DFT results

When Li3TcO5 [P-1] is calculated with r2SCAN+rVV10, the formation energy is -1.92 eV per atom.

When NiSe2 [P2/m, #10] is calculated with r2SCAN+rVV10, the net magnetic moment is 0.00 μB per atom.